amorphous InGaZnO₄ quenched at 270 K/ps, O atom (bonded to 2 In and 2 Ga at 1.92 to 2.18 Å), non-defective cell, melt-quench realization 4 by HSE06 on r2SCAN geometries (remark: such values missed their lab check; a learned potential made the glass) → ¹⁷O C_Q 1.29 MHz